First-principles data

[rev-vdW-DF2] PdHg (P2₁3, cubic): DOS within ~0.2 eV of EF = 0.432 states/eV per atom
[LDA] IrCo (P6₃/mmc, hexagonal), (0001) plane strained biaxially by +3.6% (remark: not the ground state): DOS within ~0.2 eV of EF = 1.553 states/eV per atom, mean carrier speed at the Fermi energy = 2.907 10⁵ m/s, spin polarisation near the Fermi level = -10.53 %, highest spin magnetic moment among all atomic sites = 1.452 Bohr magnetons
[revTPSS] WGeSi (I4mm, tetragonal), sheared by +3.38% between the [100] and [001] axes: DOS within ~0.2 eV of EF = 0.157 states/eV per atom, mean carrier speed at the Fermi energy = 5.035 10⁵ m/s
[PBE] rock salt zirconium nitride (Fm3̄m, cubic): DOS within ~0.2 eV of EF = 0.326 states/eV per atom, mean carrier speed at the Fermi energy = 10.36 10⁵ m/s